{"compound": "wurtzite GaN", "system": "H_i-Al_Ga associate, charge -1, atom: N with 3 Ga at 1.91 to 1.97 Å and 1 Al at 1.92 Å, 1.9 Å from the defect", "method": "r²SCAN", "QTAIM atomic charge of N in the ground state [e]": -1.79, "Bader charge difference Δq of N (defective minus pristine crystal) [e]": -0.18}
{"compound": "hydroxyl-covered monoclinic HfO2(-111) with OH densities of 2.3 nm⁻² (terminal) and 2.3 nm⁻² (bridging)", "system": "N atom (in C6H6N; bonded to H and C, and to Hf of the surface; accepting an H bond from O) of the adsorbed product of the step OH* + aniline → NHPh* + H2O, adsorbate coverage of 0.76 per nm²", "method": "r²SCAN on r²SCAN+rVV10 geometries", "remark": "the product may have lower forms", "atoms-in-molecules (AIM) charge on N in the ground state [e]": -1.40, "atoms-in-molecules (AIM) charge on N with the core vacancy present and its charge counted [e]": -1.26, "adsorbate's uptake of Bader electrons in response to core ionisation (overstates the charge transfer)": 0.27}